DFT results

Ni12YB6 (space group R-3m), dilute-limit Te incorporation by DFT (r2SCAN) (remark: it replaces Y; with a chemical potential of -2.38 eV for the replaced atom) → solution energy relative to the elemental solute 2.16 eV
MgH6S4O16 (space group P21/c), (001) facet, O-terminated, with H (out of HO2), 2 O (out of HO2), H (out of HO), O, a half-occupied layer of S, O (out of HO), O, H (out of HO2), 2 O (out of HO2) and Mg beneath, from the bulk band edges by r²SCAN+rVV10 → EA 2.30 eV
Ruddlesden-Popper ZrBa2O4, Nb_Zr defect by hybrid DFT (HSE06) (remark: further charges may be stable) → (1+/0) CTL above the VBM 3.73 eV, (1+/0) CTL below the CBM 0.88 eV
zircon-type calcium chromate, Ca_i defect by r²SCAN with HSE06 band edges (remark: further charges may be stable) → unpaired electron number in the q = +2 state 0.00, unpaired electron number in the q = +1 state 1, unpaired electron number in the q = 0 state 2
ZnP4O11 (space group P-1), (01-1) surface, ending in O (out of 3 O) over 2 O (out of 3 O) and O by DFT (r2SCAN) → calculated band gap energy at the crystal face 3.14 eV
Na2Ca3B5O18S2H2Cl (space group C2/c), Be_B defect, 4e Wyckoff site, (x, y, z) = (0, 0.81, 0.25) by r²SCAN with HSE06 band edges (remark: further charges may be stable) → (0/1-) CTL above the VBM 2.57 eV, (0/1-) CTL below the CBM 4.94 eV
Ca5SrO6 (space group C2/m) by r²SCAN with HSE06 band edges (remark: only lower bounds) → p-type Fermi-level pinning energy relative to the valence band maximum 0.06 eV, n-type doping limit below the CBM 0.01 eV
Dy3CuGeSe7 (space group P63), N on Se's site, site 6c at 0.09 0.57 0.75 by r²SCAN with HSE06 band edges (remark: further charges may be stable) → unpaired electron number in the q = 0 state 1, unpaired electron number in the q = -1 state 0.00
indium fluoride (space group R-3c), F_i defect, at the chemical potential limit most favorable to the defect by r²SCAN with HSE06 band edges → energy of defect formation with the Fermi level at the gap centre 1.36 eV
In2Sr2O5 (space group C2/m), In_i defect by r²SCAN with HSE06 band edges → unpaired electron number in the q = +3 state 0.00, unpaired electron number in the q = +2 state 1, unpaired electron number in the q = +1 state 0.00
Np3O8F2 (space group P-1) by r²SCAN+rVV10 → mean atomic volume 16.1 Å3/atom
NbLaBa2O6 (space group C2/m), neutral V_O defect, Wyckoff 4i, x = 0.27, y = 0, z = 0.2, oxygen-rich growth by DFT (r2SCAN) → defect formation energy 6.65 eV
SnMgAg2S4 (space group I-4), N_S defect by r²SCAN with HSE06 band edges → zero-phonon line energy E_ZPL for capture of an electron by the defect with charge 0 1.06 eV, Franck–Condon relaxation energy on electron trapping by the 0 charge state 0.21 eV, average vibrational quantum for electron capture by a centre of charge 0 39 meV, HR factor S, lower limit (e⁻ capture, charge state 0) 5.4, classical barrier for electron capture by multiphonon emission at a center of charge 0 0.86 eV, PL band maximum ħω_max for radiative capture of a CBM electron in charge state 0 0.85 eV
BeHgSe2 (space group I-42d), V_Se defect by hybrid DFT (HSE06) → (2+/0) CTL above the VBM 0.92 eV, (2+/0) CTL below the CBM 0.94 eV
Al4Y2Sr6O15 (space group C2), N_O defect, 2a position with (x, y, z) = (0, 0.5, 0) by r²SCAN with HSE06 band edges → unpaired electron number in the q = +1 state 2, unpaired electron number in the q = 0 state 1, unpaired electron number in the q = -1 state 0.00
cubic Sc2O3 (space group Ia-3), N on O's site next to a vacancy of Sc by PBE0 → (4+/2+) CTL above the VBM 1.48 eV, (2+/1+) CTL above the VBM 2.68 eV, (1+/0) CTL above the VBM 2.84 eV, (0/3-) CTL above the VBM 3.56 eV, (3-/4-) CTL above the VBM 4.19 eV
PdNiSi2 (space group P21/m), neutral V_Si defect, Wyckoff position 2e at (0.16, 0.25, 0.92), Si-rich limit by DFT (r2SCAN) → defect formation energy 1.07 eV
Y3LaO6 (space group C2), (001) facet, YO2-terminated, with YO beneath and, on the other side, Y-terminated, with O beneath by DFT (r2SCAN) → surface energy averaged over both terminations 1.16 J/m², occupied surface-state energy relative to the VBM 0.26 eV, depth of empty surface states below the conduction band minimum 0.68 eV, tensile surface stress averaged over both faces and all in-plane directions 0.6 N/m
strontium selenite (space group P21/m), La_Sr defect by r²SCAN with HSE06 band edges → ZPL position for hole capture by a center of charge -1 3.15 eV, lattice reorganization energy λ (h⁺ capture, initial q = -1) 1.02 eV, average phonon energy for hole capture in charge state -1 48 meV, lower bound on the electron–phonon coupling strength (Huang–Rhys S) for hole capture at defect charge -1 21.0, classical nonradiative hole-trapping barrier (defect charge -1 before capture) 1.12 eV, Eem (radiative h⁺ capture, initial charge -1) 2.13 eV
K2GeSe3 (space group P-1), As on Se's site, site 2i at 0.28 0.96 0.47 by r²SCAN+rVV10 with HSE06 band edges → ZPL position for hole capture by a center of charge -1 1.37 eV, lattice reorganization energy λ (h⁺ capture, initial q = -1) 0.43 eV, average phonon energy for hole capture in charge state -1 22 meV, lower bound on the electron–phonon coupling strength (Huang–Rhys S) for hole capture at defect charge -1 19.7, classical nonradiative hole-trapping barrier (defect charge -1 before capture) 0.51 eV, Eem (radiative h⁺ capture, initial charge -1) 0.94 eV
RbGaCr2O8 (space group C2/m), F on O's site, site 4i at 0.32 0 0.88 by r²SCAN with HSE06 band edges (remark: further charges may be stable) → ZPL position for hole capture by a center of charge 0 2.27 eV, lattice reorganization energy λ (h⁺ capture, initial q = 0) 0.90 eV, average phonon energy for hole capture in charge state 0 79 meV, lower bound on the electron–phonon coupling strength (Huang–Rhys S) for hole capture at defect charge 0 11.5, classical nonradiative hole-trapping barrier (defect charge 0 before capture) 0.52 eV, Eem (radiative h⁺ capture, initial charge 0) 1.37 eV
Sr6Li23 (space group Fm-3m), (110) facet, terminated by a half-occupied layer of Li, with 2 Sr beneath by DFT (r2SCAN) → γ_surf 0.51 J/m²
SnKPS4 (space group P21/c), S_i defect, at the chemical potential limit most favorable to the defect by r²SCAN with HSE06 band edges (remark: further charges may be stable) → energy of formation for net charge 0 with the electron chemical potential at the VBM 0.68 eV, energy of formation for net charge -2 with the electron chemical potential at the VBM 4.38 eV
ZnHf3N (space group Cmcm), (010) facet, Zn-terminated, with 2 Hf beneath by DFT (r2SCAN) → isotropic surface stress f (tensile positive) 3.2 N/m
YNi2Si2 (space group I4/mmm), (103) surface, ending in Ni over Si by DFT (r2SCAN) → γ_surf 1.58 J/m²
half-Heusler TbNiSb (space group F-43m), (100) surface, ending in Ni over TbSb and, on the other side, ending in TbSb over Ni by DFT (r2SCAN) → surface energy averaged over both terminations 1.32 J/m², tensile surface stress averaged over both faces and all in-plane directions 0.1 N/m
Ge3SbSe6 (space group P21/m), (001) facet, Se-terminated, with Ge and Se beneath and, on the other side, Se-terminated, with Se and Ge beneath by r²SCAN+rVV10 → surface energy averaged over both terminations 0.18 J/m², tensile surface stress averaged over both faces and all in-plane directions 0.1 N/m
Ba4NaSb3O12 (space group Im-3m), (310) facet, terminated by O (out of 3 O), with O beneath, from the bulk band edges by DFT (r2SCAN) → E_vac − E_VBM 5.55 eV
InGdBa3S6 (space group R-3c), (11-20) facet, terminated by 2 Ba, with 2 S beneath by r²SCAN+rVV10 → γ_surf 0.64 J/m²
CdMgTe2 (space group Pmn21), V_Mg defect by r²SCAN+rVV10 with HSE06 band edges (remark: further charges may be stable) → unpaired electron number in the q = +2 state 0.00, unpaired electron number in the q = 0 state 0.00, unpaired electron number in the q = -1 state 1, unpaired electron number in the q = -2 state 0.00
yttrium metaborate (space group Ibam), Mg_Y defect by r²SCAN with HSE06 band edges (remark: further charges may be stable) → (0/1-) CTL above the VBM 1.37 eV, (0/1-) CTL below the CBM 5.56 eV
rock-salt zirconium nitride (space group Fm-3m), dilute-limit Ru incorporation by DFT (r2SCAN) (remark: it replaces Zr) → solution energy at the solubility limit 2.43 eV, volume change -3.7 Å³ per solute atom